| Formula | Case | Method | Remark | Result |
|---|---|---|---|---|
| gaseous Si(NHSiMe3) | name: (trimethylsilylamido)silicon | ωB97M-V//ωB97X-D3(BJ) | a ground state's spin is unsure | weight of Si-centered 3p orbitals in the relaxed anion's excess-electron orbital 87 %; weight of N-centered 2p orbitals in the relaxed anion's excess-electron orbital 9 %; RMS radius of the excess-electron orbital in the relaxed anion 2.2 Å |
| hcp Ru Σ7 (0001) twist grain boundary containing P | 1 solute atom per 1.33 nm² | r²SCAN | not checked against measurements | solute segregation energy at the fracture surface, lowest-energy site of both surfaces, relative to a substitutional site in bulk Ru (negative means attraction to the surface) -2.65 eV |
| InGaZnO4 (amorphous, low density, 5.24 g/cm³) | O atom (bonded to 2 In and 1 Ga; 2.81 Å from the defect) at interstitial H (charge -1; as H on metal; nearest metals In at 1.8 Å, Zn at 2.7 Å, Zn at 2.7 Å, Ga at 2.9 Å and Ga at 3.3 Å) | LAK on r2SCAN geometries | such values missed their lab check; a learned potential made the glass; usually not the lowest form at this charge | nuclear quadrupole coupling constant C_Q of ¹⁷O 5.22 MHz |
| O-terminated TiN(111) (1 ML of O on the sites of the next N layer, with H on one third of the O atoms) | Cl atom (bonded to B; accepting an H bond from O; one of 3 alike) of intact adsorbed BCl3, θ = 1.08 nm⁻² | r2SCAN+rVV10 | an idealized termination | d_Cl-B 1.88 Å; r(H···A) as hydrogen-bond acceptor from O–H 1.98 Å; height relative to the topmost heavy atom of the surface before adsorption 2.4 Å |
| H_O (one H on an O site) in amorphous In-Ga-Zn oxide with In:Ga:Zn = 1:2:1 | per-site values, averaged | HSE | a learned potential made the glass; not checked against measurements; in r2SCAN it would probably ionise first at some sites | smallest single-jump barrier for metal-bonded H to form a hydroxyl group, charge state +1 1.31 eV; lowest elementary-step migration energy of metal-bound H to another metal, charge +1 1.64 eV |
| the gas-phase reaction CH2C(NH2)NH2 → CH2C(NH)NH2 + H | - | r2SCAN+rVV10//PBE0-D3(BJ) | - | 298 K enthalpy of reaction 337.8 kJ/mol |
| gas-phase reaction Si(NCO)4 → Si(NCO)3 + NCO | - | a collision-limit estimate on r2SCAN-D4//PBE0-D3(BJ) | not checked against measurements | log10 of the upper limit to the high-pressure-limit rate constant (s⁻¹) at 200 °C -35.0; log10 of the upper limit to the high-pressure-limit rate constant (s⁻¹) at 300 °C -25.5; log10 of the upper limit to the high-pressure-limit rate constant (s⁻¹) at 400 °C -18.8 |
| Ru adatom on Ni(111) | - | RPBE | - | distance to the closest Ni atom at the energetically most favorable site 2.35 Å; adatom height at the lowest-energy site, relative to the outermost atom of the clean surface 1.81 Å; Bader charge q in the most favorable site 0.05 e; adatom local spin magnetic moment, magnitude, by Hirshfeld analysis at the energetically most favourable site 2.44 μB; E_hcp − E_fcc -0.027 eV |
| otherwise H-covered Si(110) | band of the bend of SiH bonded to three Si (4 modes per cell) at the reacting site before the step PH3(g) → PH2* + H* (at two bonded surface atoms (bare Si and bare Si)), 1.3 nm² cell | r2SCAN+rVV10 | - | intensity-weighted harmonic frequency ΣI_iω_i/ΣI_i 626 cm⁻¹; harmonic frequency ω of the deuterated analog (D for H) 468 cm⁻¹ |
| free-standing (101) slab of polar orthorhombic (Pca21) HfO2 with 8 cation layers | 1 by 2 cell, polar axis c, positive face takes up 1 OH⁻ and negative face an equal number of H⁺ per 73 Å² cell | one-shot HSE06 on r2SCAN+rVV10 orbitals and geometries | not checked against measurements; sensitive to the arrangement of H | IP − IP_bare (each from the bulk valence band edge and averaged over both faces) -0.13 eV |
| reaction SiN(CH3)2* → N(CH3)2* + Si* on Si-terminated tetragonal WSi2(112) | - | RPBE//rev-vdW-DF2 | no saddle, as the path falls straight to the products; the top lies below the separated reactants or products | activation energy along the proposed path, from the adsorbed reactant -0.12 eV |
| hydroxylated alpha-phase Al2O3 (0001) with 15.3 × 10¹⁴ bridging OH groups per cm² | surface O atom (bonded to 2 Al, and to Al of the adsorbate; accepting an H bond from O; 0.1 Å above the adsorbate-free surface's top heavy atom) beside the adsorbed product of the step O-AlEt2* + H2O → O-AlEt(OH)* + C2H6 (earlier: AlEt3 monomer binds at O-H and loses Et as C2H6), θ = 0.73 nm⁻² | r2SCAN ΔSCF on r2SCAN+rVV10 geometries | its lab check passed, but had no case like this; the product may have lower forms | O 1s XPS binding energy referred to the vacuum level of the surface before adsorption and calibrated to a single measured peak 534.15 eV; O 1s BE shift from the substrate signal -0.09 eV; initial-state O 1s chemical shift referenced to the substrate signal -0.44 eV; final-state contribution to the O 1s core-level shift relative to the substrate peak 0.35 eV |